First-principles data

BaZn2SiSn [I4mm]
functional: SevenNet-0 (machine-learned potential)
formation energy: -0.35 eV per atom

MgFeO$_{4}$ [Pnc2, no. 30]
functional: DFT-PBEsol
formation energy: -1.42 eV per atom

Lu$_{6}$N$_{3}$S$_{2}$O [C2/m, no. 12]
functional: SevenNet-l3i5 (machine-learned potential)
formation energy: -2.03 eV per atom

LaCuAl$_{6}$ [P4/mmm, no. 123]
functional: DFT-HSE06
remark: doubtful: it includes the strain energy of another functional's geometry
formation energy: -0.34 eV per atom

CaP$_{2}$O$_{6}$ [C2/m, no. 12]
functional: optPBE-vdW
formation energy: -2.46 eV per atom
observed: CaP2O6 (amorphous): formation enthalpy = -587 kcal/mol, or -2.828 eV/atom (298 K, glassy)

ZnAl$_{2}$TiO$_{6}$ [R3, no. 146]
functional: DFT-PBEsol
formation energy: -2.79 eV per atom

Cs$_{4}$SeTe [P4/mmm, no. 123]
functional: DFT-PBEsol
formation energy: -1.06 eV per atom

MgSO$_{4}$ [I$\bar{4}$, no. 82]
functional: WC
formation energy: -2.00 eV per atom
observed: MgSO4 (orthorhombic): formation enthalpy = -1284.9 kJ/mol (298 K)

SrRhGeSi2 [I4mm]
functional: DFT-PBEsol
formation energy: -0.67 eV per atom

CdPt2Si2 [C2/m]
functional: DFT-PBEsol
formation energy: -0.53 eV per atom

NiPSe [Pmn21]
functional: r²SCAN+rVV10
formation energy: -0.35 eV per atom

MgAg2GeS4 [I-4]
functional: DFT (LDA)
formation energy: -0.61 eV per atom

TaNi$_{2}$Cu [I$\bar{4}$m2, no. 119]
functional: r²SCAN+rVV10
formation energy: -0.14 eV per atom

HfZrV$_{10}$ [C2/m, no. 12]
functional: optB88-vdW
remark: doubtful: it includes the strain energy of another functional's geometry
formation energy: 0.11 eV per atom

Ta2SiGe [Cmmm]
functional: OFR2
formation energy: -0.13 eV per atom

ZnHfN$_{2}$ [R$\bar{3}$m, no. 166]
functional: DFT-r2SCAN
formation energy: -1.15 eV per atom

YZr2Al6 [P6/mmm]
functional: MS-B86bl
formation energy: -0.47 eV per atom

Sc$_{2}$InYN$_{4}$ [P4mm, no. 99]
functional: WC
remark: doubtful: it includes the strain energy of another functional's geometry
formation energy: -1.40 eV per atom

Ti2NbAl5 [Pmm2]
functional: rev-vdW-DF2
formation energy: -0.40 eV per atom

MgAu$_{2}$F$_{8}$ [C2/m, no. 12]
functional: BEEF-vdW
formation energy: -1.81 eV per atom

NaCaP [P-62m]
functional: optB88-vdW
formation energy: -0.96 eV per atom

Cs$_{2}$PbCl$_{4}$Br$_{2}$ [I4/mmm, no. 139]
functional: r²SCAN+D3(BJ)
remark: doubtful: it includes the strain energy of another functional's geometry
formation energy: -1.62 eV per atom

Tl$_{2}$In$_{2}$BrCl$_{5}$ [P1, no. 1]
functional: PET-OMAD-S (machine-learned potential)
formation energy: -0.99 eV per atom

Ba$_{2}$ZrS$_{2}$Te$_{2}$ [I4/mmm, no. 139]
functional: PET-OMat-S (machine-learned potential)
formation energy: -1.73 eV per atom